When the reaction HfCl4 → HfCl3* + Cl* at a full inhibitor layer of isopropanol (bound by iPrOH + OH* → C3H7O* + H2O; 5.0 per nm²) on amorphous HfO2 with 6.7 OH/nm² (1.19 nm² surface unit cell) is calculated with optB88-vdW//r2SCAN+rVV10 (remark: not checked against measurements; includes a rearrangement of the surface; one patch of a glass that a learned potential made; other bonds change too), the reaction energy (from the separated reactants to the adsorbed products) is -0.76 eV.
We ran optB88-vdW//r2SCAN+rVV10 on the reaction Hf(NMe2)4 → Hf(NMe2)3* + NMe2* (Hf(NMe2)4 = tetrakis(dimethylamido)hafnium) at a full inhibitor layer of benzenethiol (bound by PhSH → C6H5S* + ½ H2; 1.9 per nm²) on bare Ru(0001) (1.57 nm² cell) (remark: not checked against measurements; the inhibitors move aside, over an unknown barrier) and found that its reaction energy (from the separated reactants to the adsorbed products) is -0.15 eV.